First-principles data

formula & space group & case & functional & remark & result \\
\hline
MgSn$_{3}$O$_{4}$ & - & two-dimensional crystal & HSE06 & - & electron affinity 2.44 eV \\
Hf$_{5}$ZrTi$_{2}$N$_{4}$ & P1 & substitutional B impurity at the N site ($\mathrm{B_{N}}$) (next to 3 Hf, 2 Ti and 1 Zr), 1 in 12 & PBEsol & - & substitution energy 2.83 eV \\
BaNi$_{2}$Ge & R$\bar{3}$m & (11$\bar{2}$0) facet, 8.2 Å film & r2SCAN+rVV10 & - & calculated band gap 0.00 eV \\
Sr4Mg3 & P6/mmm & neutral Sr vacancy (8-fold site), 42-atom cell, Mg-rich & PBEsol & - & ΔE$_{f}$ 0.69 eV \\
TaFeRhZn & F-43m & (110) surface, 4.2 Å film & vdW-DF & - & calculated band gap 0.00 eV \\
TiSiC$_{2}$ & P$\bar{4}$m2 & - & PBEsol & - & calculated widest gap in the density of states around E$_{F}$ 0.218 eV; calculated HOMO-LUMO energy gap ΔE$_{HL}$ 0.218 eV \\
CrB$_{4}$ & Immm & substitutional O impurity at the B site ($\mathrm{O_{B}}$), 1 in 24 & r2SCAN-L & - & DOS near E$_{F}$ (about ±0.4 eV) 0.230 states/eV per atom \\
Rb4IrO4 & I4/m & (100) surface, 16.3 Å film & HSE06 & not the ground state & calculated band gap 1.06 eV \\
SrLaIn & P6$_{3}$/mmc & - & r2SCAN+SOC & - & ΔH$_{f}$ -0.51 eV per atom \\
ordered SrAs$_{2.5}$P$_{0.5}$ & Cm & - & PBEsol & - & R at 589 nm 44.64 %; refractive index at a wavelength of 589 nm 4.337; optical extinction coefficient at a wavelength of 589 nm 1.689; refractive index at a wavelength of 193 nm 1.408; optical extinction coefficient at a wavelength of 193 nm 2.336 \\
Ga$_{3}$Al$_{5}$N$_{4}$P$_{4}$ & Pm & - & HSE06 & - & calculated widest gap in the density of states around E$_{F}$ 0.603 eV; calculated HOMO-LUMO energy gap ΔE$_{HL}$ 0.603 eV \\
V$_{4}$ZnC$_{2}$S & P$\bar{6}$m2 & (11$\bar{2}$0) facet, 6.0 Å film & N12 & doubtful: it includes the strain energy of another functional's geometry & surface energy σ 2.48 J/m² \\
Zr$_{8}$C$_{3}$N$_{4}$ & C2/m & neutral native N interstitial ($\mathrm{N_{i}}$), 30-atom cell & r2SCAN & - & DOS near E$_{F}$ (about ±0.4 eV) 0.272 states/eV per atom \\
LaYBi$_{2}$ & R$\bar{3}$m & (11$\bar{2}$0) facet, 6.8 Å film & TM & doubtful: it includes the strain energy of another functional's geometry & surface energy σ 1.10 J/m² \\
Mo2SeS3 & Pm & sheet, 2 layers & rev-vdW-DF2 & doubtful & IP 5.89 eV \\
ErAuCu4 & F-43m & Hf substituting for Er, 1 in 4 & HSE06 & - & DOS near E$_{F}$ (about ±0.4 eV) 0.345 states/eV per atom; DOS spin polarization near E$_{F}$ -1.42 %; net spin magnetization integrated over the cell 9.346 Bohr magnetons; largest on-site spin moment 3.034 Bohr magnetons \\
Ti3Rh2Pt2 & C2/m & - & PBEsol & without LO-TO splitting & highest phonon wavenumber at q = 0 (without LO–TO splitting) 287 cm⁻¹ \\
Zr$_{5}$TiN$_{6}$ & P$\bar{3}$m1 & neutral N vacancy ($\mathrm{V_{N}}$) (site 1 of 3), 36-atom cell & PBEsol & - & DOS near E$_{F}$ (about ±0.4 eV) 0.355 states/eV per atom \\
Ti$_{2}$NiSi$_{2}$ & P4/mbm & - & PBEsol & - & B$_{0}$ 172 GPa \\
Co$_{3}$RhNi$_{4}$Cu$_{6}$ & Pm & - & PET-OMat-S (machine-learned potential) & - & isotropic aggregate V$_{S}$ 2.805 km s⁻¹; Debye temperature from elastic wave velocities 413.9 K \\
Pd$_{4}$Cu$_{3}$Sn$_{2}$ & C2/m & neutral Sn vacancy ($\mathrm{V_{Sn}}$), 36-atom cell & r2SCAN & - & DOS near E$_{F}$ (about ±0.4 eV) 0.323 states/eV per atom \\
tetragonal rutile VO$_{2}$ & - & - & PBEsol+SOC & - & net spin moment 0.33 μB/atom \\
tetragonal SiS$_{2}$ & - & - & WC & - & calculated widest gap in the density of states around E$_{F}$ 2.891 eV; calculated HOMO-LUMO energy gap ΔE$_{HL}$ 2.891 eV \\
ScW & P4/nmm & (001) facet, 15.0 Å film & HSE06 & - & DOS near E$_{F}$ (about ±0.2 eV) 0.583 states/eV per atom \\